DFT results

compound & symmetry & system & method & remark & net magnetic moment [μB per atom] \\
\hline
Ni5Cu & P-6m2 & - & GAM & - & 0.52 \\
Cu2Sb-type MnAlGe (100) surface & - & film 5.8 angstroms in thickness & DFT (PBEsol) & - & 0.77 \\
VPd3 (0001) surface & P63/mmc & film 4.4 angstroms in thickness & HSE06 hybrid DFT & - & 0.54 \\
TaFeGe & P-62m & (10-10) surface, 21.4 Å film & HSE06 hybrid DFT & - & 0.84 \\
Co4Cu & R-3m & - & MS-B86bl & - & 1.39 \\
VMn2Co (110) surface & Fm-3m & film 6.0 angstroms in thickness & r2SCAN meta-GGA & doubtful & 1.45 \\
Co3Ni8 & C2/m & (100) surface, 7.5 Å film & LDA (VWN) & - & 0.95 \\
MnB4 & Pnnm & (010) surface, 13.3 Å film & DFT (PBEsol) & - & 0.09 \\